## bare TiN(100) vs. a-SiO2, σ(OH) = 4.1 nm⁻², initial uptake of bis(cyclopentadienyl)dihydridomolybdenum after the inhibitor bis(dimethylamino)dimethylsilane (100 Pa; a layer with a one-molecule gap in each cell wherever it stays), partial pressure of the precursor: 10 Pa
transition-state theory on r2SCAN+rVV10 (no better than guessing on published processes) results
remark: this method missed its lab check on sticking probabilities; first steps on ideal surfaces, not a film's selectivity; one patch of a glass that a learned potential made; the slab has a lower form; this approach missed its lab check on selectivity; uptake on SiO2 is rough; uptake on TiN(100) may be too high
log₁₀ of the uptake selectivity ratio, TiN(100) over SiO2, at 150 °C: 27.8
log₁₀ of the uptake selectivity ratio, TiN(100) over SiO2, at 250 °C: 23.3
log₁₀ of the uptake selectivity ratio, TiN(100) over SiO2, at 350 °C: 20.2